First-principles data

With r2SCAN+rVV10, we obtain for cubic RuS2 (100) grown on rock-salt NiO (100) a work of separation of 1.02 J m⁻², a minimum interfacial distance of 2.36 Å and an interface dipole potential of -0.0502 eV.

With r2SCAN+rVV10, we obtain for tetragonal LuVO4 (110) grown on cubic CaSe (100) a work of separation of 0.516 J m⁻², a minimum interfacial distance of 2.35 Å and an interface dipole potential of 0.339 eV.

Calculations on tetragonal PrOCl (001) on top of tetragonal Cu2ZnSnSe4 (100) with r2SCAN+rVV10 with HSE06 band edges (remark: 4f levels left out) yield a ΔE_v (film relative to the substrate) of -2.19 eV and a ΔE_c (film relative to the substrate) of 2.94 eV.

Calculations on cubic ZnAl2O4 (110) on top of cubic ZnGa2O4 (110) with r2SCAN+rVV10 with HSE06 band edges yield a ΔE_v (film relative to the substrate) of 0.130 eV and a ΔE_c (film relative to the substrate) of 1.75 eV.

Calculations on rhombohedral MoB2 (10-14) grown on antifluorite K2S (111) with r2SCAN+rVV10 (remark: this method failed a lab check: work of separation) yield a work of separation of 0.603 J m⁻².

With r2SCAN+rVV10, we obtain for monolayer PtSe2 on Pt3Sn(111) an energy per unit area to separate the interface into unrelaxed slabs of 1.15 J m⁻², an interlayer distance of 2.54 Å, a WF of the contact of 5.21 eV and a vacuum level shift on adding the 2D layer of -0.274 eV.

Calculations on P-6m2 TaN(10-10) on F-43m HoNiSb(100) with r2SCAN+rVV10 with HSE06 band edges (remark: this method failed a lab check: a barrier's change between two metals on one substrate; 4f levels left out) yield an n-type barrier height of 0.337 eV and a p-type barrier height of 0.0771 eV.

With r2SCAN+rVV10, we obtain for a film of Pd (111) on La2SiO5 (100) (X1 oxyorthosilicate type) (remark: this method failed a lab check: a work of adhesion's change between two substrates) a work of separation of 1.14 J m⁻², a work of adhesion (limited to the metal's work of cohesion) of 1.14 J m⁻² and a contact angle (CA) of 114 °.

Calculations on Ba3Mo2O9 in R-3c, no. 167 with r²SCAN yield a volume per atom of 14.8 Å3/atom.

With r2SCAN+rVV10 with HSE06 band edges, we obtain for SiO2 (001) (I-42d) on top of cubic GaAs (100) a ΔE_v (film relative to the substrate) of -3.99 eV and a ΔE_c (film relative to the substrate) of 2.53 eV.

Calculations on D8m W5Si3 (110) grown on orthorhombic Al2TiO5 (010) with r2SCAN+rVV10 (remark: this method failed a lab check: work of separation) yield a work of separation of 1.46 J m⁻².

Calculations on the amorphous La0.8Zr0.2O1.6–4H-SiC interface with r²SCAN (remark: a learned potential made the glass) yield an insulator density of 6.03 g/cc and an insulator ε_∞ of 4.28.

With r2SCAN+rVV10 with HSE06 band edges, we obtain for a cubic ScAl3 (111)/orthorhombic Ge2ON2 (100) stack (remark: this method failed a lab check: a barrier's change between two metals on one substrate) an n-type barrier height of 1.21 eV and a p-type barrier height of 3.25 eV.

Calculations on cubic NaF (100) grown on hexagonal WSe2 (0001) with r2SCAN+rVV10 yield a work of separation of 0.246 J m⁻², a minimum interfacial distance of 3.21 Å and an interface dipole potential of -0.0712 eV.

Calculations on Fe3Sc2Si in P6_3/mmc, no. 194 with r²SCAN yield a highest magnetic moment on any atom of 2.37 Bohr magnetons, a magnetisation μ_0M of 0.00 T, an abs((N_↑ − N_↓)/(N_↑ + N_↓)) at E_F of 0.00 % and an energy by which FM order is favored over the best competing order of -53 meV per magnetic atom.

Calculations on cubic SrMg (100) grown on rhombohedral RbSmO2 (10-14), coincidence cell 3 with r2SCAN+rVV10 yield a minimum interfacial distance of 1.97 Å and an interface dipole potential of 2.45 eV.

Calculations on a MgCl2/ZrS2 heterobilayer with r2SCAN+rVV10 yield an interlayer binding energy of 10.5 meV Å⁻², an interlayer distance of 3.34 Å and an interface dipole energy of -0.0910 eV.

With r²SCAN, we obtain for perovskite strontium hafnium sulfide a net magnetic moment μ of 0.00 Bohr magnetons per atom.

Calculations on the junction between In0.1875Al0.5625Ga0.25N and AlxGa1−xN (x = 0.1875) grown on GaN(10−10) with HSE06 with spin–orbit coupling yield a ΔE_c (second layer relative to the first layer) of 0.109 eV, a theoretical band gap E_g of the first layer of 3.48 eV and a theoretical band gap E_g of the second layer of 3.50 eV.

Calculations on tetragonal BaWO4 (001) on top of cubic RuS2 (100) with r2SCAN+rVV10 with HSE06 band edges yield a ΔE_v (film relative to the substrate) of -2.94 eV and a ΔE_c (film relative to the substrate) of 1.53 eV.

With r2SCAN+rVV10 with HSE06 band edges, we obtain for rhombohedral B6P (10-11) on top of cubic ZnFe2O4 (110) a ΔE_v (film relative to the substrate) of 0.666 eV and a ΔE_c (film relative to the substrate) of 0.982 eV.

Calculations on a BN/PbFI heterobilayer with HSE06 with r2SCAN's spin-orbit shift yield a theoretical band gap E_g of the bottom layer of 2.77 eV and a theoretical band gap E_g of the top layer of 5.65 eV.

With r2SCAN+rVV10, we obtain for Fm-3m PbF2(110) on P21/c As2Se3(010) a work of separation of 0.362 J m⁻², a minimum interfacial distance of 2.92 Å and an interface dipole potential of -0.139 eV.

Calculations on tetragonal Ti5Si4 (100) grown on cubic K2PtCl6 (111) with r2SCAN+rVV10 yield a minimum interfacial distance of 2.36 Å and an interface dipole potential of -0.827 eV.